Computed values

formula & system & method & net magnetic moment of the simulation cell (spin only) [μ_B] & largest atomic spin magnetic moment [μ_B] \\
\hline
ZnSn4MgO6 & neutral V_Sn (site 1 of 4) in a sheet, 36-atom cell & PBEsol & 2 & 0.107 \\